DFT results

When polar orthorhombic ZrO2 (space group 29) with cation-site Ca at 3.12% and compensating O vacancies on 1.56% of the O sublattice (in-plane cell vectors of the polar phase's (001) plane scaled by +3% biaxial strain, own orientation of lowest energy, one special quasi-random Zr31CaO63 cell) is calculated with r²SCAN+rVV10, the average AIM (Bader) charge of Ca is 1.59 e, the average AIM (Bader) charge of Zr is 2.69 e and the average AIM (Bader) charge of O is -1.35 e.